DFT results

Compound & Space group & Case & expt. & Theory & Electron affinity [eV] \\
\hline
Ta$_2$O$_5$ (ditantalum pentoxide) & Cmmm, #65 & (110) surface plane, 11.0 Å slab & Ta2O5 (phase not stated): electron affinity = 3.3 eV & DFT-PBEsol & 4.21 \\